Calculated properties

In3Ga3Se2STe3 (space group P1) was studied in r²SCAN+D3(BJ), where its ΔHf equals -0.50 eV atom⁻¹.